When a Xe atom (in FXe; bonded to F, and to O of the surface) of reacted XeF2 (split into FXe (on O) and F (on Si)) on amorphous SiO$_2$ surface with OH at an areal density of 4.1 nm⁻² (coverage 0.69 × 10¹⁴ cm⁻²) is calculated with r2SCAN+rVV10 (remark: one small patch, and a learned potential made the glass; the surface is metastable, as it has a lower form; other products may be lower), the Xe–F bond length is 2.00 angstrom, the adsorbate–substrate bond distance d(Xe–O) is 2.10 angstrom and the height z (z = 0 at the top heavy atom of the adsorbate-free surface) is 1.3 angstrom.
We ran harmonic transition-state theory on optB88-vdW//rev-vdW-DF2 on the reaction Mo(CH2CHCH2)Cp(CO)* → Mo(CH2CHCH2)(Cp)* + CO* on Mo(111) (remark: the same calculation in rev-vdW-DF2 missed its lab check on barriers) and found that its log10(k$_f$/s⁻¹) at 200 °C is 12.8, its log10(k$_f$/s⁻¹) at 300 °C is 12.8 and its log10(k$_f$/s⁻¹) at 400 °C is 12.8.
We ran HSE06 on r2SCAN geometries on an O atom (bonded to 3 In and 1 Zn at 1.97 to 2.21 Å) in non-crystalline InGaZnO$_4$ formed by cooling at 270 kelvin per picosecond (melt-quench model no. 7, without defects) (remark: such values missed their lab check; a learned potential made the glass) and found that its electric quadrupole coupling constant C_Q of the O-17 nucleus is 2.06 MHz.
We ran r2SCAN+rVV10 on Mg-Zr co-doped wurtzite GaN with 8.33% Mg and 8.33% Zr on the cation sites (film orientation (0001), -2% biaxial strain, Ga$_{40}$Mg$_4$Zr$_4$N$_{48}$ simulation cell, one quasi-random structure) (remark: not checked against measurements) and found that its unit-cell edge length a is 3.168 angstrom and its c lattice parameter is 5.261 angstrom.
We ran rev-vdW-DF2 on the band of the antisymmetric Si-N stretch of N bonded to Hf and two Si (3 modes per cell) at the reacting site after the step HfCl4 → HfCl3* + Cl* on bare beta-Si$_3$N$_4$ (0001) (slab model with a cell area of 1.5 nm²) (remark: such values missed their lab check in r2SCAN+rVV10; the product may have lower forms) and found that its intensity-weighted mean harmonic frequency is 932 cm^-1.
We ran RPBE//rev-vdW-DF2 on the reaction Ru(chd)(CO)* → Ru(chd)* + CO* on Ru(0001) (chd: 1,3-cyclohexadiene) (remark: the top lies below the separated reactants or products) and found that its E$_{TS}$ − E$_{IS}$, with the adsorbed reactant as initial state is -0.20 eV.
When an isolated slab with 8 metal-atom layers built from bulk ferroelectric Pca21 HfO$_2$ in the (111) orientation (polar c axis, 4 O replaced with F (2 F per O) on each face of a 45 Å² surface cell) is calculated with r2SCAN+rVV10 (remark: not checked against measurements; the k-mesh can miss a band edge), the ionization potential (IP) on the positive-polarization side is 6.64 eV, the ionization potential of the negatively polarized surface is 9.00 eV, the depth of the conduction band minimum below the vacuum level of the positive polar face is 4.01 eV, the electron affinity χ of the negatively poled surface is 6.37 eV and the calculated band-gap energy (counting any surface states) is 2.63 eV.
We ran r2SCAN+rVV10 on the reaction Si3H8(g) → Si3H7* + H* (dissociative adsorption) at the two atoms of one dimer (bare Si and bare Si) on otherwise H-covered Si(001)-2×1 (2.36 nm² cell) and found that its ΔZPE (adsorbed reactants → transition state) is -0.01 eV, its zero-point energy correction to the transition-state energy relative to the separated reactants is 0.01 eV, its ΔZPE_ads (pre-reaction state) is 0.03 eV and its zero-point correction to the reaction energy (from the separated reactants to the product) is 0.05 eV.
When the CF$_2$C(O)O adsorbate on Cu(111) is calculated with rev-vdW-DF2 (remark: this method missed its lab check), the formation energy with H$_2$O(g), CH$_4$(g), HF(g) and H$_2$(g) as reference species is 4.93 eV.
When the fragmentation of adsorbed C$_2$H$_5$ into CH$_3$ and CH$_2$ adspecies on Si-terminated t-WSi$_2$(112) is calculated with harmonic transition-state theory on r2SCAN+rVV10//rev-vdW-DF2 (remark: the same calculation in rev-vdW-DF2 missed its lab check on barriers), the log10(k$_f$/s⁻¹) at 200 °C is -13.9, the log10(k$_f$/s⁻¹) at 300 °C is -9.2 and the log10(k$_f$/s⁻¹) at 400 °C is -5.9.
We ran harmonic transition-state theory on rev-vdW-DF2 on the surface reaction cyclo[CH(O)CHCH$_2$CH$_2$CHCH](ads) → cyclo[CH(O)CHCH$_2$CHCHCH](ads) + H(ads) on Rh(211) (remark: this method missed its lab check on barriers) and found that its log10(k$_f$/s⁻¹) at 200 °C is 10.9, its log10(k$_f$/s⁻¹) at 300 °C is 11.2, its log10(k$_f$/s⁻¹) at 400 °C is 11.4 and its log10 of the reverse rate constant in s⁻¹ at 300 °C, per site at unit coverages is 5.3.
When the Al-terminated θ-CuAl2(110) / 11 atomic planes of Ta-terminated rock-salt TaN(111) / Al-terminated θ-CuAl2(110) junction (bottom-up layer order, 3:7:3 surface meshes in the common cell, largest strain 2.1%, in-plane misorientation of close-packed rows 17° between layers 1 and 2 and 17° between layers 2 and 3) is calculated with PBEsol + Landauer transport (remark: the same calculation in r2SCAN missed its lab check on sharp joins of pure metals; an idealized interface; may not be converged; a lower structure may exist), the resistance-area product is 5.09 fΩ m², the ⟨R⟩, average electron reflection probability is 82.3 % and the Landauer–Büttiker conductance per unit area is 0.1618 ×10¹⁵ S/m².